DFT results

Sc2N3 [P-3m1] by PBEsol (remark: doubtful) => lowest optical phonon at the zone centre (negative if imaginary) -97.49 cm⁻¹